Simulation summary

Ru₂Al₃ (space group I4/mmm) (under biaxial strain of -1.5% in the (001) plane) was studied in OFR2, where its D(E) averaged from about 0.2 eV below to about 0.2 eV above EF equals 0.282 states/eV per atom, its energy relative to the unstrained structure equals 7.671 meV per atom and its average in-plane stress (tensile positive) equals -5.912 GPa.